r²SCAN predicts that the (110) surface of NiPt4Ga2 (Ibam) (remark: on (110), O next to Ga, H to Pt) has a r2SCAN H₂O(g) dissociative chemisorption barrier of 0.15 eV, a ΔE‡_diss(H₂O*, r²SCAN) of 0.64 eV and a transition-state (TS) energy for H₂O splitting at the r2SCAN level of 0.15 eV. r2SCAN+D4 predicts that HfMo6S14Cl12 (P-3m1) has a net spin moment of 0.00 μ_B/atom. r²SCAN predicts that cubic Ba1 Hf1 K1 Nb1 O6 (No. 216) has a formation energy from the elements of -3.22 eV atom⁻¹. r²SCAN gives a (101) slab of monoclinic calcium hafnium titanium oxide Ca₄HfTi₃O₁₂ (No. 14) a specific surface energy of 1.25 J/m2. r²SCAN gives a (010) slab of orthorhombic V-Ni-Cu compound V₃Ni₉Cu₂ (No. 65) an E_vac − EF of 4.61 eV. r2SCAN+rVV10 predicts that monoclinic potassium aluminum telluride KAlTe₂ (No. 15) has a formation energy from the elements of -0.94 eV atom⁻¹. r²SCAN gives a (21-32) slab of hexagonal Hf3 N1 Si3 Ta2 (No. 193) an E_vac − EF of 3.85 eV. HSE06, as a correction to r2SCAN+rVV10 predicts that a (010) slab of monoclinic Cd1 Li1 Na1 Se4 Si1 (No. 7) (against: water) has a HSE06 ionization potential of 5.53 eV and an electron affinity (EA) from the HSE06 hybrid functional of 2.75 eV. r²SCAN gives tetragonal W-Co-Sn compound W₂CoSn (No. 139) a formation energy from the elements of 0.17 eV atom⁻¹. r²SCAN gives Zn5Ga16Sn3SbAs23 (P1) a formation energy from the elements of -0.36 eV atom⁻¹. r2SCAN+rVV10 predicts that diaspore (aluminum oxide hydroxide) (No. 62) has a net spin moment of 0.00 μ_B/atom. r2SCAN+rVV10 predicts that Ca3Sc8Ga3S16 (R-3m) has a B0 of 54 GPa. r2SCAN+rVV10 predicts that the (101) surface of HgCd2F6 (Immm) has an ionization potential (IP) of 8.27 eV. r²SCAN predicts that orthorhombic magnesium gallium chromium oxide MgGaCrO₄ (No. 74) has a B0 of 187 GPa. r2SCAN+rVV10 gives famatinite InGa₃As₄ a calculated energy band gap of 0.70 eV. When In0.25Ga0.75As (alloy, F-43m) is measured, the band gap is 1.18 eV (film, strained on GaAs, optical measurement). r²SCAN predicts that Lu3Y3Ni2 (Amm2) has a volume per atom of 25.4 Å^3/atom.